Calculated properties

Within LDA, the (100) facet of K2TlPO4 (Imm2) (d_slab = 11.3 Å) (remark: doubtful: it includes the strain energy of another functional's geometry) is found to have a surface energy γ of 0.50 J/m^2. Within r2SCAN+SOC, the (10-10) facet of intermetallic Y3PtAu2In3 (P-62m) (d_slab = 13.3 Å) (remark: doubtful: it includes the strain energy of another functional's geometry) is found to have a surface energy γ of 1.43 J/m^2. Within r2SCAN, the (111) surface of Fr2TaCl6 (Fm-3m) (6.0 Å film) is found to have a surface energy γ of 0.09 J/m^2. The (010) facet of strontium gold tin sulfide SrAu2SnS4 (I222) (d_slab = 11.4 Å) was studied in PBEsol, where its surface energy γ equals 0.34 J/m^2. Within HSE06, the (11-20) facet of intermetallic RuIrPd (P3m1) (d_slab = 8.1 Å) (remark: doubtful: it includes the strain energy of another functional's geometry) is found to have a surface energy γ of 2.66 J/m^2. The (010) facet of intermetallic Sc2Pt2Ga3Al (Cm) (d_slab = 4.2 Å) was studied in r2SCAN, where its surface energy γ equals 1.61 J/m^2. Within r2SCAN+rVV10, the (110) facet of intermetallic RhNi4Cu4 (I4/mmm) (d_slab = 10.7 Å) is found to have a surface energy γ of 2.31 J/m^2. The (110) facet of zirconium aluminum nitride Zr3AlN (Cmcm) (d_slab = 9.6 Å) was studied in HSE06 (remark: doubtful: it includes the strain energy of another functional's geometry), where its surface energy γ equals 2.22 J/m^2. The (10-10) facet of lanthanum iron gallium germanide La3FeGa3Ge2 (P-62m) (d_slab = 12.3 Å) was studied in PET-OMat-S (machine-learned potential), where its surface energy γ equals 0.73 J/m^2. The (110) surface of WCrFeAl (F-43m) (6.2 Å film) was studied in HSE06 (remark: doubtful: it includes the strain energy of another functional's geometry), where its surface energy γ equals 1.50 J/m^2. Within r2SCAN+D3(BJ), the (110) facet of yttrium zinc silicide Y3Zn2Si4 (C2/m) (d_slab = 11.3 Å) is found to have a surface energy γ of 1.57 J/m^2. Within HSE06, the (11-20) facet of La2PTe (R3m) (d_slab = 8.5 Å) (remark: doubtful: it includes the strain energy of another functional's geometry) is found to have a surface energy γ of 0.95 J/m^2. The (001) surface of Pt8Ge (I4/mmm) (7.9 Å film) was studied in HSE06 (remark: doubtful: it includes the strain energy of another functional's geometry), where its surface energy γ equals 1.78 J/m^2. The (100) facet of zirconium titanium silicide Zr2TiSi2 (P4/mbm) (d_slab = 3.4 Å) was studied in PET-OMAD-S (machine-learned potential), where its surface energy γ equals 2.47 J/m^2. The (11-20) facet of intermetallic Mg4Ag3Sn (R-3m) (d_slab = 11.8 Å) was studied in HSE06 (remark: doubtful: it includes the strain energy of another functional's geometry), where its surface energy γ equals 0.69 J/m^2. The (110) facet of CoNiGeSi (Pmm2) (d_slab = 8.9 Å) was studied in PET-OMat-S (machine-learned potential) (remark: doubtful), where its surface energy γ equals 0.95 J/m^2.